At the r2SCAN+U level, Cr<sub>2</sub>Cu<sub>5</sub>O<sub>10</sub> (space group No. 2) shows a volume of 12 A^3/atom.